formula; space group; functional; remark; highest zone-center phonon [cm-1]
orthorhombic Co₂Cr; Cmcm, No. 63; HSE; without LO-TO splitting; 308
cubic BaCsH₃; Pm3̄m, No. 221; GGA-PBEsol; without LO-TO splitting; 982
trigonal Cu₃In₅Ni₂; P3m1, No. 156; PET-OMat-S (machine-learned potential); without LO-TO splitting; 224
rhombohedral Co₆Mo₇; R3̄m, No. 166; MACE-MPA-0 (machine-learned potential); without LO-TO splitting; 281